* CsAgPo in P4/nmm, +2% biaxial strain in the (001) plane: HSE06 theoretical min. direct gap 1.085 eV
* ordered WS1.5Te0.5 in Pm, No. 6: r2SCAN+rVV10 theoretical E_gap 1.08 eV
* hexagonal dinickel phosphide: revTPSS ΔEf -0.52 eV per atom; vs expt.: formation enthalpy -44 kcal/mol (298 K)
* F4 Hg1 Sr1 in P4/mmm, No. 123, 1 + 1 superlattice: PBEsol (remark: doubtful) directional harmonic mean hole mass ⟨1/mh*⟩⁻¹ 2.213 mₑ
* La2Ru2GeSi in P4mm, at 4 GPa: PBEsol+SOC theoretical E_gap 0.00 eV
* Bi1 O2 Y2 in I4/mmm, No. 139, +4.5% uniaxial strain along [100]: r²SCAN cell length c 13.41 Å, mean NN distance 2.476 Å, d_max from Y to its first coordination shell 2.270 Å; vs expt.: unstrained Bi1 O2 Y2 (ThCr2Si2 type, I4/mmm): a = 3.873, c = 13.186 Å (polycrystal, reduced with Y, 75 mol% purity, powder XRD Rietveld)
* ordered Mg0.75Cd0.25O in P4/mmm, No. 123: SevenNet-l3i5 (machine-learned potential) ΔEf -2.19 eV per atom
* In1 Lu1 Se2 in R3m, No. 160, +0.5% biaxial strain in the (0001) plane: PET-MAD-S 1.6 (machine-learned potential) lowest q = 0 optical phonon frequency ν_opt (minus sign if imaginary) 42.35 cm-1